Computed values

Formula; Symmetry; Case; Functional; Result
WMoRu5Ir; Amm2; -; hybrid DFT (HSE06); calculated band gap 0.00 eV
hexagonal Ta1 Zn5; No. 189; -; DFT-PBEsol; "DOS near EF (about ±0.2 eV) 0.535 states/eV per atom; VRH shear modulus G 58.04 GPa; Young's modulus (Voigt–Reuss–Hill average) 150.2 GPa; elastic constant C11 176.9 GPa; elastic constant C12 102.0 GPa; elastic constant C13 80.27 GPa"
rhombohedral Ag6 S6 Te1; No. 166; -; DFT-PBEsol; "DOS near EF (about ±0.4 eV) 0.379 states/eV per atom; VRH shear modulus G 14.02 GPa; Young's modulus (Voigt–Reuss–Hill average) 39.48 GPa; Poisson's ratio from the Hill-averaged bulk and shear moduli 0.408; longitudinal sound speed in the polycrystalline material 3.842 km s⁻¹; shear sound speed (polycrystalline) 1.515 km s⁻¹"
orthorhombic Al2 Ba1 Se2 Te2; No. 66; -1% [100] uniaxial strain; DFT (r2SCAN); mean atomic volume 32.9 Å3/atom
rhombohedral ordered HgS₀.₆Se₀.₄; No. 160; -; Stillinger-Weber (force field); min. optical phonon freq. at Γ (imag. as negative) 28.76 cm-1
tetragonal Br1 Sb1 Sr2; No. 123; -; MACE-MPA-0 (machine-learned potential); formation energy from the elements -1.50 eV/atom
tetragonal As1 Ca1 H1 Mg1; No. 129; -; LDA+SOC; min. optical phonon freq. at Γ (imag. as negative) 99.48 cm-1
tetragonal La1 Pt1 Sc1 Si2; No. 119; -; PET-MAD-S 1.6 (machine-learned potential); formation energy from the elements -1.05 eV/atom
tetragonal ordered Sr₀.₅Ca₀.₅Se₃; No. 81; constrained to the SrCaS₆ lattice; r²SCAN+SOC; calculated direct gap Eg,dir 1.410 eV
orthorhombic B2 Cr3 V1; No. 42; uniaxial [001] strain of +1.6%, laterally clamped; DFT-PBEsol; "DOS near EF (about ±0.2 eV) 0.832 states/eV per atom; strain energy 3.938 meV atom⁻¹; uniaxial tensile stress (negative in compression) 8.275 GPa"
tetragonal ordered Al₀.₂₅Ga₀.₇₅N; No. 121; -; DFT (r2SCAN); "min. optical phonon freq. at Γ (imag. as negative) 209.3 cm-1; average ε∞ 5.114; orientationally averaged refractive index in the long-wavelength limit 2.261; Δn (ne − no) -0.002"
tetragonal Cr4 Ga1; No. 87; -; MACE-MPA-0 (machine-learned potential); min. optical phonon freq. at Γ (imag. as negative) 173.8 cm-1
tetragonal Fe1 Ga5 Hf1; No. 123; -; hybrid DFT (HSE06); compression modulus 123 GPa
orthorhombic S8 Ti1 V2 W1; No. 25; -; DFT-PBEsol; magnetization M 0.11 Bohr magnetons per atom
rhombohedral Cu3 Ir1 Mg2; No. 166; -; LAK; DOS near EF (about ±0.2 eV) 0.419 states/eV per atom
orthorhombic N2 O1 Ti1 Zr1; No. 42; -; DFT (r2SCAN); mean atomic volume 15.9 Å3/atom